| compound | system | method | remark | result |
|---|---|---|---|---|
| diamond(100)-(2×1), with one H on each dimer atom, after adsorbing 1.0 O per nm² | 1.01 nm² cell | r2SCAN+rVV10 | a rebuilt layer, which a real surface needn't reach; this method missed its lab check on level shifts | modification-induced vacuum level shift, measured against the potential deep inside the slab 0.25 eV |
| substitutional Ti at the Al site of the Σ5 (210)[001] symmetric tilt grain boundary in CsCl-type RuAl | most stable site, one solute atom per 1.19 nm² | r2SCAN | - | r_min(Ti–Ru) measured from the solute 2.57 angstrom; r_min(Ti–Al) measured from the solute 2.83 angstrom; QTAIM charge of the Ti solute 1.49 e; V_Vor(Ti solute) 14.6 Å3 |
| orthorhombic (Pca2_1) HfO2(001) ferroelectric capacitor with Mo(110) electrodes at zero bias | 10 cation planes thick, bcc Mo strained to fit the film, abrupt single-domain model, polarization counted from cubic fluorite | r2SCAN+rVV10 | not checked against measurements | out-of-plane polarisation at the film centre normalised to the bulk value 104 % |
| low-cristobalite SiO2(101) (single-silanol coverage: 4.9 nm⁻²) | band of the Si-O stretch of OH bonded to Si (mixed with the motion of the slab's own bonds; 2 modes per cell) at the reacting site after the step O-H* + Si(nPr)Cl3 → O-SiCl3* + C3H8, 1.6 nm² cell | r2SCAN+rVV10 | the product may have lower forms | mean bond distance of the stretching bonds 1.621 angstrom; longitudinal interatomic force constant (Cartesian IFC) of the bond 27.8 eV/Å²; assigned motion's contribution to the vibrational band 76 % |
| bare, unpassivated (-111) surface of the monoclinic polymorph of ZrO2 | S atom (bonded to 2 H, and to Zr of the surface; donating an H bond to O) of intact adsorbed H2S, coverage 0.75 per nm² | HSE06 ΔSCF on r2SCAN+rVV10 geometries | its lab check passed, but had no case like this; at best metastable, as a reacted form is lower | S 2p3/2 binding energy (referenced to the vacuum level of the adsorbate-free surface, calibrated to one measured line) 168.83 eV |
| non-crystalline As2Se3 | one CO2 molecule, at one cell's lowest site, centred 3.07 Å from the nearest atom of the undisturbed glass, closest contact O to Se 3.29 Å, at rest | r2SCAN+rVV10 | a learned potential made the glass | harmonic wavenumber ν̃ of the 7th highest guest mode in a rigid glass matrix 70 cm^-1; harmonic wavenumber ν̃ of the 8th highest guest mode in a rigid glass matrix 60 cm^-1; harmonic wavenumber ν̃ of the 9th highest guest mode in a rigid glass matrix 40 cm^-1 |
| short-circuited metal-insulator-metal stack (metal: Mo(110), insulator: wurtzite Al0.67Sc0.33N(0001)) | 8 cation planes thick, ordered alloy with zigzag chains of the rarer cation, bcc Mo strained to fit the film, single domain, with In in place of all the outermost cations at its top interface, polarized away from the top interface, at the interface that the polarization points toward | r2SCAN+rVV10 | not checked against measurements; an interface reacted | height of the first electrode layer above the film's outermost cations 2.58 angstrom; electrode rumpling (first atomic layer) 0.52 angstrom; areal charge density σ of the nearer electrode half from Bader analysis -3.13 e/nm²; mean Bader charge q_Bader of the film's outermost N -2.21 e; maximum height of the film's N atoms above its outermost cation plane -0.30 angstrom |
| reactant complex of the gas-phase ligand exchange Ti(N(CH3)2)2Cl2 + Al(CH3)3 → Ti(N(CH3)2)2(CH3)Cl + Al(CH3)2Cl | singlet | PW6B95-D3(BJ)//ωB97X-D3(BJ) | not checked against measurements | relative enthalpy at 298 K (vs. separated reactants) -77.6 kJ/mol |
| (-111)-oriented monoclinic HfO2 with a hydroxylated surface holding 2.3 terminal OH, 2.3 bridged OH and 2.3 H2O per square nanometre | F atom (no bond to the surface; accepting an H bond from O) of reacted NF3 (split into FNO (with O from the slab, with no bond to the surface) and 2 × F (on Hf)), coverage 0.76 per nm² | PBEsol ΔSCF on r2SCAN+rVV10 geometries | its lab check passed, but had no case like this; other products may be lower; less sure, as electrons probably drifted into a level that the hole pulls down; a charge-transfer final state, so the main line may lie higher | F 1s binding energy (referenced to the vacuum level of the adsorbate-free surface, calibrated to one measured line) 688.70 eV |
| interstitial H in amorphous In-Ga-Sn-Zn oxide (In:Ga:Sn:Zn = 2:1:1:2) | mean over samples | HSE06 | a learned potential made the glass; not checked against measurements; the RPA puts such levels lower in energy; some of its traps are shallow in r2SCAN, and may ionise in a larger cell | (+1/-1) charge transition level below the conduction band minimum, between the most stable site of each charge state -0.72 eV |
| ferroelectric orthorhombic (Pca2_1) Hf0.5Zr0.5O2(111) sandwiched between short-circuited Ir(111) electrodes | 6 cation planes thick, ordered alloy, fcc Ir strained to fit the film, abrupt single-domain model, polarization counted from cubic fluorite, with 1/2 F added for each outermost cation at its top interface, polarized away from the top interface | PBEsol on r2SCAN+rVV10 geometries | the same calculation in HSE06 missed its lab check | electron barrier height for polarization directed away from the interface 2.04 eV; Φn (P pointing toward the interface) 2.01 eV; p-type Schottky barrier with polarisation pointing away from the interface 1.97 eV; φBp at the interface where P points from the film into the electrode 2.00 eV |
| zinc-blende gallium arsenide | Ir_{Ga} defect, charge +1, spin 1/2, about C3v symmetry, nucleus: Ga with 4 As at 2.45 to 2.46 Å, 8.07 Å from the atom with the most spin, mean of 3 alike | PBEsol on HSE06 geometries | sensitive to the k-mesh; rough, as it's sensitive to the k-mesh; the isotropic part lacks core polarization | isotropic hf interaction constant a of ⁶⁹Ga 34.4 MHz; ⁶⁹Ga anisotropic hyperfine parameter b (A∥ = a + 2b) 0.97 MHz |
| fluorinated m-HfO2(-111) with 18.3 F/nm² | reaction Hf* + 4 F* + Htfac(g) → Hf vacancy + HfF3(tfac)(g) + HF(g) (tfac = trifluoroacetylacetonate) at a top Hf atom (originally bonded to 6 F; already out on the surface, 6.3 Å from its lattice site), in a rebuilt form of the surface, 1.31 nm² cell | RPBE//r2SCAN+rVV10 | r2SCAN+rVV10 missed its lab check on which materials etch; the surface has many rebuilt forms, and lower ones may exist; the surface is metastable, as it has a lower form | overall reaction energy per atom removed 1.07 eV |
| In-Ga-Zn oxide (amorphous, 1:1:2 metal atomic ratio) | O atom (bonded to 2 Ga and 1 Zn at 1.85 to 2.00 Å), defect-free, quenched sample 8 | r2SCAN | such values missed their lab check; a learned potential made the glass | NQCC C_Q for ¹⁷O 4.62 MHz; ηQ 0.05 |
| free-standing TiO2(110) thin film (rutile, P42/mnm, 6 cation layers) | 2×1 cell, bare, doped with 2 Sm for Ti and 1 O vacancy per 38 Å² cell, dopants in the outermost cation layer | PBEsol on r2SCAN+rVV10 geometries | not checked against measurements; includes a lasting rearrangement of the host | solution energy (taking up bixbyite Sm2O3 and giving off rutile TiO2) 0.277 eV per Sm; Δ(E_vac,near − E_vac,far) on doping (faces near to and far from the dopants) -0.39 eV |
| dissociation of adsorbed cyclo[CH(SiH3)CHCHCHCH] into adsorbed Cp and adsorbed SiH3 on Ni/Si-terminated NiSi(010), with axes b < a < c | - | harmonic transition-state theory on r2SCAN+rVV10//rev-vdW-DF2 | the same calculation in rev-vdW-DF2 missed its lab check on barriers; a pose with a barely broken bond is lower | common logarithm of the rate constant of the back reaction in s⁻¹ per site, at 300 °C and unit coverages 0.4 |